{"formula": "AgBiSnSe4", "sg": "Imma", "xc": "r2SCAN+rVV10", "volume [Å³ per atom]": 27.6}
{"formula": "CrFe2Ir", "sg": "I4/mmm", "xc": "r²SCAN", "volume [Å³ per atom]": 13.0}
{"formula": "LiAmSiO4", "sg": "P2_1/c", "xc": "r²SCAN", "volume [Å³ per atom]": 12.7}
{"formula": "K2PbPuBr8", "sg": "P2/m", "xc": "r2SCAN+rVV10", "volume [Å³ per atom]": 37.2}